At the HSE06 hybrid DFT level, a Cr interstitial in ordered Mg0.5Zn0.5Se (P-4m2, tetragonal) (atomically ordered alloy) (remark: a lower state may be missing; less sure for a partly filled d or f shell; the host's gap may be too narrow; this method missed its lab check) shows a transition level above valence band (+2/+1) of 0.89 eV and a transition level below conduction band (+2/+1) of 2.05 eV.

At the HSE06 hybrid DFT level, a vacancy–C defect pair (Vac(O)–C(Al)) in corundum (aluminum(III) oxide) (total magnetization (μB): 1 for q = 0, 2 for q = -1) (remark: it has rearranged away from the named sites; one charge is never the lowest (negative U); the same atoms are lower as another defect) shows a transition level above valence band (0/-1) of 4.45 eV and a transition level below conduction band (0/-1) of 3.66 eV.

At the HSE06 hybrid DFT level, a Mg–B defect pair (Mg(Si)–B(C)) in 4H-carborundum (most stable geometry for each charge state) (remark: its two charges lie on unlike sites or axes; not checked against measurements) shows a transition level above valence band (-1/-2) of 1.96 eV, a pressure coefficient of the transition level's height above the valence band (-1/-2) of 6 meV/GPa and a pressure coefficient of the transition level's depth below the conduction band (-1/-2) of -4 meV/GPa.

At the r²SCAN with HSE06 band edges level, interstitial Co in GaAl3P4 (P-43m) (an ordered alloy) (remark: a lower state may be missing; less sure for a partly filled d or f shell) shows a transition level above valence band (+1/0) of 1.70 eV, a transition level below conduction band (+1/0) of 0.61 eV, a transition level above valence band (0/-1) of 2.01 eV and a transition level below conduction band (0/-1) of 0.30 eV.

At the r2SCAN meta-GGA level, F at the O position in ordered Hf0.5Zr0.5O2 (Pc, monoclinic) (at an O site coordinated by 1 Hf and 2 Zr (mean distance 2.11 Å), magnetic moment 0 μB in charge state +1 and 1 μB in charge state 0, metastable configuration in charge state +1) (remark: this method missed its lab check) shows a transition level above valence band (+1/0) of 4.41 eV and a transition level below conduction band (+1/0) of 0.06 eV.

At the HSE06 hybrid DFT level, Cr on B's site in cubic BAs (F-43m) (net spin 3 μB at charge 0 and 4 μB at charge -1) shows a transition level above valence band (0/-1) of 1.12 eV and a transition level below conduction band (0/-1) of 0.70 eV.

According to r²SCAN with HSE06 band edges, Rh at the Al position in zinc-blende aluminum monophosphide (F-43m, cubic) (remark: less sure for a partly filled d or f shell) has a transition level above valence band (0/-1) of 1.67 eV and a transition level below conduction band (0/-1) of 0.61 eV.

According to HSE06 hybrid DFT, a P–Mg defect pair (P(N)–Mg(Ga)) in wurtzite gallium mononitride (most stable geometry for each charge state) (remark: the pair may not be bound; not checked against measurements) has a transition level above valence band (0/-1) of 1.09 eV, a pressure coefficient of the transition level's height above the valence band (0/-1) of 3 meV/GPa and a pressure coefficient of the transition level's depth below the conduction band (0/-1) of 35 meV/GPa.

At the DD-PBE0 on r²SCAN geometries level, interstitially incorporated W in amorphous GeSe (ground-state site in each structural model, averaged over models) (remark: not checked against measurements; a learned potential made the glass; an electronic state is unsure; inside a band) shows a transition level above valence band (+6/+4) of -0.13 eV.

At the dielectric-dependent range-separated hybrid r²SCAN level, Ti on W's site in free-standing monolayer WSe2 (2H) under 2% biaxial tension (remark: such values missed their lab check) shows a transition level above valence band (+1/0) of 0.22 eV, a transition level below conduction band (+1/0) of 2.07 eV, a transition level relative to the vacuum level (+1/0) of -5.63 eV, a transition level above valence band (0/-1) of 1.05 eV, a transition level below conduction band (0/-1) of 1.24 eV and a transition level relative to the vacuum level (0/-1) of -4.80 eV.

At the DD-r²SCAN level, Zn at the Ti position in anatase titanium(IV) oxide (total magnetization (μB): 2 for q = +2, 1 for q = +1) (remark: the same atoms are lower as another defect; the host itself traps this carrier about as well) shows a transition level above valence band (+2/+1) of 0.79 eV and a transition level below conduction band (+2/+1) of 3.18 eV.

At the DD-RSH-CAM level, a Mn interstitial in zinc-blende gallium(III) antimonide (remark: an unsure finite-size correction; a lower state may be missing; spin-orbit coupling matters here, and is left out; a less sure level; may be too deep; less sure for a partly filled d or f shell; a charge may not be stable; this method missed its lab check) shows a transition level above valence band (+1/0) of 0.91 eV and a transition level below conduction band (+1/0) of 0.10 eV.

According to DD-RSH-CAM, a Ni interstitial in cubic dysprosium sesquioxide (remark: a lower state may be missing; less sure for a partly filled d or f shell; the host's gap may be too wide; this method missed its lab check) has a transition level above valence band (+2/+1) of 4.79 eV, a transition level below conduction band (+2/+1) of 1.93 eV, a transition level above valence band (+1/0) of 5.92 eV and a transition level below conduction band (+1/0) of 0.80 eV.

At the DD-r²SCAN level, Pd on C's site in C (Fd-3m) (net spin 0 μB at charge +2 and 1 μB at charge +1) shows a transition level above valence band (+2/+1) of 1.06 eV and a transition level below conduction band (+2/+1) of 4.52 eV.

According to r2SCAN meta-GGA, Nb on Hf's site next to Sn on Hf's site in monoclinic HfO2 (P21/c) (in its lowest form at each charge) (remark: its two charges lie on unlike sites or axes; not checked against measurements) has a transition level above valence band (+1/0) of 3.13 eV, a pressure coefficient of the transition level's height above the valence band (+1/0) of 15 meV/GPa and a pressure coefficient of the transition level's depth below the conduction band (+1/0) of -10 meV/GPa.

At the HSE06 hybrid DFT level, Ge at the Zr position in orthorhombic lead(II) zirconate (remark: the carriers may be the host's own; a charge may not be stable; the host's gap is unsure) shows a transition level above valence band (+3/0) of 0.48 eV and a transition level below conduction band (+3/0) of 3.45 eV.

According to r²SCAN with HSE06 band edges, Rh at the Ga position in ordered Ga0.875Al0.125As (F-43m, cubic) (ordered alloy, Wyckoff position 4a, coordinated by 4 As at an average distance of 2.46 Å) (remark: spin-orbit coupling matters here, and is left out; less sure for a partly filled d or f shell; a charge may not be stable) has a transition level above valence band (+2/+1) of 0.05 eV, a transition level below conduction band (+2/+1) of 1.44 eV, a transition level above valence band (-1/-2) of 1.41 eV and a transition level below conduction band (-1/-2) of 0.07 eV.

According to r2SCAN meta-GGA, a S–S defect pair (S(O)–S(O)) in B4 zinc monoxide (most stable geometry for each charge state) (remark: the pair may not be bound; one charge would lose its carrier to a band; not checked against measurements) has a transition level above valence band (+2/0) of -0.35 eV, a pressure coefficient of the transition level's height above the valence band (+2/0) of -15 meV/GPa and a pressure coefficient of the transition level's depth below the conduction band (+2/0) of 26 meV/GPa.

According to DD-RSH-CAM, interstitial N in B-Nb2O5 (C2/c) (remark: a lower state may be missing; the guest may have taken a host atom's site; an unsure finite-size correction; this method missed its lab check) has a transition level above valence band (+5/+3) of 2.87 eV and a transition level below conduction band (+5/+3) of 1.95 eV.

According to G0W0 from r²SCAN + r²SCAN relaxation energies, Mo at the Ba position in rhombohedral barium metatitanate (remark: less sure for a partly filled d or f shell; a charge may not be stable; the host's gap is unsure; not converged with the cell's size; not checked against measurements) has a transition level above valence band (+4/+3) of 1.81 eV.

At the DD-RSH-CAM + a hydrogenic model with r²SCAN's band mass level, Zn at the Ga position in ordered Ga0.75Al0.25P (P-43m, cubic) (atomically ordered alloy) (remark: this method missed its lab check) shows a transition level above valence band (0/-1) of 0.08 eV and a transition level below conduction band (0/-1) of 2.30 eV.

At the HSE06 hybrid DFT level, Ca on Ga's site next to Fe on Ga's site in beta-Ga2O3 (C2/m) (in its lowest form at each charge) (remark: not checked against measurements) shows a transition level above valence band (+1/0) of 0.61 eV, a pressure coefficient of the transition level's height above the valence band (+1/0) of 18 meV/GPa and a pressure coefficient of the transition level's depth below the conduction band (+1/0) of 28 meV/GPa.

According to HSE06 hybrid DFT, an O–P defect pair (O(i)–P(Si)) in alpha-quartz silicon(IV) oxide (spin magnetic moments of 1 and 0 μB in charge states 0 and -1, respectively, metastable in charge state 0) has a transition level above valence band (0/-1) of 2.84 eV and a transition level below conduction band (0/-1) of 4.98 eV.

At the G0W0 from r²SCAN + r²SCAN relaxation energies level, Ag at the Hf position in hafnium(IV) silicate (I4_1/amd, tetragonal) (remark: less sure for a partly filled d or f shell; the host's gap may be too narrow; not converged with the cell's size; not checked against measurements) shows a transition level above valence band (-2/-3) of 4.39 eV.